Calculated properties

At the PBEsol level, the indium gallium aluminum antimonide In$_{3}$GaAlSb$_{5}$ [Imm2] shows a modulus of rigidity (Hill average) of 23.51 GPa, a VRH Young's modulus of 60.27 GPa, a Poisson's ratio (Hill) of 0.282, a theoretical Vickers hardness (H$_{v}$, empirical model) of 3.550 GPa, a polycrystalline P-wave velocity of 3.781 km/s and a transverse acoustic velocity v$_{T}$ in polycrystalline form of 2.085 km/s.